Computed values

PtErO2 in R-3m, No. 166
functional: PBEsol
E_f: -1.98 eV per atom

MoTiY2CSi2 in Cm, No. 8
functional: r2SCAN
E_f: -0.73 eV per atom